AlN(10-10) (clean surface), Cl atom (in Cl2HSi; bonded to Si, and to Al of the surface) of reacted SiHCl3 (split into Cl2HSi (on Al and N) and Cl (on Al)), adsorbed at an areal density of 1.08/nm² by r2SCAN ΔSCF on r2SCAN+rVV10 geometries (remark: not checked against measurements; other products may be lower) => Cl 2p3/2 binding energy minus that of Cl bonded to Si in gaseous SiHCl3 -1.34 eV, initial-state contribution to the Cl 2p3/2 core-level shift relative to Cl bonded to Si in gas-phase SiHCl3 0.24 eV, core-hole screening part of the Cl 2p3/2 CLS relative to Cl bonded to Si in an isolated SiHCl3 molecule -1.58 eV
bare Ta(110), Cl atom (bonded to 3 Ta of the surface) of reacted TaCl5 (split into Cl3Ta (on Ta) and 2 × Cl (on Ta)), coverage 0.81 per nm² by RPBE ΔSCF on r2SCAN+rVV10 geometries (remark: not checked against measurements; other products may be lower) => ΔEB(Cl 2p3/2) + Φ(adsorbate-free surface), relative to the average over 5 Cl bonded to Ta in gaseous TaCl5 -1.49 eV
bare W(110), Cl atom (bonded to 3 W of the surface) of the adsorbed product of the step AlCl3 → AlCl2* + Cl*, coverage 0.88 per nm² by RPBE ΔSCF on r2SCAN+rVV10 geometries (remark: not checked against measurements; the product may have lower forms) => BE(Cl 2p3/2) + Φ(adsorbate-free surface) − BE(Cl 2p3/2, Cl bonded to Al in AlCl3 gas) -2.03 eV
clean rutile-TiO2(110) slab, Cl atom (in Cl3Si; bonded to Si, and to Ti of the surface; Cl-Si 2.11 Å, Cl-surface Ti 2.67 Å) of the adsorbed product of the step Si2Cl6 → SiCl3* + SiCl3* (SiCl3 = trichlorosilyl), adsorbed at an areal density of 0.87/nm² by PBEsol ΔSCF on r2SCAN+rVV10 geometries (remark: not checked against measurements; the product may have lower forms) => Cl 2p3/2 binding energy minus that of Cl bonded to Si in gaseous Si2Cl6 -0.90 eV
CoSi2(111) without adsorbates, its outer trilayer consisting of one Co plane between two Si planes, Cl atom (bonded to Si and Co of the surface) of reacted WOCl4 (split into Cl2OW (on Co and Si), Cl (on Si) and Cl (on Co and Si)), adsorbed at an areal density of 0.91/nm² by r2SCAN ΔSCF on r2SCAN+rVV10 geometries (remark: not checked against measurements; other products may be lower) => BE(Cl 2p3/2) + Φ(adsorbate-free surface) − BE(Cl 2p3/2, Cl bonded to W in WOCl4 gas) -2.02 eV, Cl 2p3/2 BE shift, initial-state part (adsorbate-free surface WF added, reference: Cl bonded to W in gas-phase WOCl4) 0.48 eV, Cl 2p3/2 BE shift due to final-state effects, referenced to Cl bound to W in WOCl4 vapor (WF of the adsorbate-free surface added to the BE) -2.50 eV
bare Rh(111), Cl atom (bonded to In, and to Rh of the surface; one of 3 alike) of intact adsorbed InCl3, coverage 1.01 per nm² by r2SCAN ΔSCF on r2SCAN+rVV10 geometries (remark: not checked against measurements; at best metastable, as a reacted form is lower) => BE(Cl 2p3/2) + Φ(adsorbate-free surface) − BE(Cl 2p3/2, Cl bonded to In in InCl3 gas) -3.11 eV, Cl 2p3/2 BE shift, initial-state part (adsorbate-free surface WF added, reference: Cl bonded to In in gas-phase InCl3) -0.03 eV, Cl 2p3/2 BE shift due to final-state effects, referenced to Cl bound to In in InCl3 vapor (WF of the adsorbate-free surface added to the BE) -3.08 eV
fluorinated α-Al2O3(1-102) with 8.2 terminal and 8.2 bridging F per nm², Cl atom (bonded to Al of the surface) of reacted HfCl4 (split into Cl3Hf (on F) and Cl (on Al)), adsorbed at an areal density of 0.82/nm² by HSE06 ΔSCF on r2SCAN+rVV10 geometries (remark: not checked against measurements; the surface is metastable, as it has a lower form; other products may be lower) => Cl 2p3/2 binding energy minus that of Cl bonded to Hf in gaseous HfCl4 1.73 eV
La2O3(0001) (hexagonal, hydroxylated, 10.0 OH/nm²), Cl atom (bonded to 2 La of the surface; accepting 3 H bonds from O) of reacted SiMe3Cl (split into C3H9Si (on O) and Cl (on La)), adsorbed at an areal density of 0.83/nm² by HSE06 ΔSCF on r2SCAN+rVV10 geometries (remark: not checked against measurements; one of several forms of this termination; the surface is metastable, as it has a lower form; other products may be lower; a little less sure, as it converged slowly) => Cl 2p3/2 binding energy minus that of Cl bonded to Si in gaseous SiMe3Cl -3.91 eV